With r2SCAN+rVV10//rev-vdW-DF2, we obtain for the reaction AlH3(N(CH3)3)* → AlH2(N(CH3)3)* + H* on Al-terminated RuAl(100) precovered with 3.1 (Cp) per nm² (1.61 nm² cell) (remark: the same calculation in rev-vdW-DF2 missed its lab check on clean surfaces' barriers; the clean surface's cell may differ in width) an energy of the transition state less that on the clean surface, both relative to the gas of 1.27 eV.
Calculations on the Hf<sub>Al</sub>–La<sub>Al</sub> center in alpha-Al<sub>2</sub>O<sub>3</sub> [#167] (charge 0, spin 1/2, about C3 symmetry, nucleus: Al with 6 O at 1.82 to 1.99 Å, 2.89 Å from the atom with the most spin, mean of 3 alike) with DD-PBE0 on HSE06 geometries yield a quadrupole coupling eQVzz/h of ²⁷Al of 4.26 MHz and a net spin on the atom (in its Voronoi cell) of 0.002 electrons.
Calculations on a single Sn adatom on monolayer MoTe2 with HSE06//r2SCAN+rVV10 (remark: the same calculation in r2SCAN+rVV10 missed its lab check on barriers; functionals disagree on its spin) yield a hopping diffusion barrier in the easiest direction of 0.105 eV.
With optB88-vdW//rev-vdW-DF2, we obtain for tmeda adsorbed on Al-terminated NiAl(100) (tmeda: tetramethylethylenediamine) (remark: the same calculation in rev-vdW-DF2 missed its lab check on binding energies) a harmonic free energy of adsorption at 10 Pa (200 °C) of -0.27 eV, a harmonic free energy of adsorption at 10 Pa (300 °C) of 0.03 eV and a harmonic free energy of adsorption at 10 Pa (400 °C) of 0.34 eV.